Calculated properties

| Compound | Space group | Theory | Remark | Mixing enthalpy with respect to P-6m2 Ca3SeC3 and P-6m2 Ca3TeC3 [meV atom⁻¹] |
|---|---|---|---|---|
| Ca9TeSe2C9 | P-62m | AM05 | doubtful: it includes the strain energy of another functional's geometry | 2.358 |